Crystal & Space group & Method & E$_f$ [eV atom⁻¹] \\
\hline
HfTaCSb & P6$_3$mc & r²SCAN+rVV10 & -0.66 \\